DFT results

crystal; system; method; remark; result
O-site vacancy in 1:3 In:Zn amorphous oxide (cation atomic ratio); mean over 9 sites with 1 In + 3 Zn around the O site, Fermi level at the conduction band minimum, against ½O2; hybrid DFT (HSE06); "a learned potential made the glass; not checked against measurements"; formation energy in charge state +2 3.18 eV
amorphous Si3N4 with surface densities of 4.3 NH2 and 4.3 NH per nm²; "tricarbonyl(trimethylenemethane)ruthenium adsorbed on a full inhibitor layer of HCOOH (bound by HCOOH + NH2* → CHO2* + NH3; 4.3 per nm²), less one molecule per cell,, 1.16 nm² cell"; rev-vdW-DF2//r2SCAN+rVV10; "not checked against measurements; one patch of a glass that a learned potential made; the slab has a lower form"; adsorption energy of the intact molecule, negative when bound -0.53 eV